Simulation summary

| Formula | System | Functional | Remark | ΔE_B(Zn 2p) with respect to the pristine-film Zn average [eV] |
|---|---|---|---|---|
| a-InGaZnO4 model prepared by cooling at 3 K/ps | Zn atom (with a share of the trapped electrons; neighbours O at 1.98, 1.99 and 2.05 Å; nearest metal Ga at 2.51 Å; 1.45 Å from the defect) at an O vacancy (charge 0; the missing O was bonded to 2 Ga and 1 Zn; nearest metals Ga at 1.4 Å, Zn at 1.4 Å, Ga at 2.1 Å, Zn at 3.5 Å and Zn at 3.6 Å) | LAK ΔSCF on r2SCAN geometries | not checked against measurements; a learned potential made the glass | -0.47 |